1. gaseous ZrF4(OMe2), name: (dimethyl ether)tetrafluorozirconium: binary-encounter-Bethe (BEB) theory on G0W0 levels//ωB97X-D3(BJ) (remark: not checked against measurements) 15 eV total electron ionisation (EI) cross-section 0.348 Å², 20 eV total electron ionisation (EI) cross-section 3.10 Å², 30 eV total electron ionisation (EI) cross-section 8.02 Å², 50 eV total electron ionisation (EI) cross-section 13.1 Å², 70 eV total electron ionisation (EI) cross-section 15.1 Å², 100 eV total electron ionisation (EI) cross-section 15.8 Å²
2. gaseous ReO3Cl, name: chlorotrioxorhenium: binary-encounter-Bethe (BEB) theory on Hartree-Fock orbitals with an ωB97M-V threshold (remark: not checked against measurements) 15 eV total electron ionisation (EI) cross-section 0.277 Å²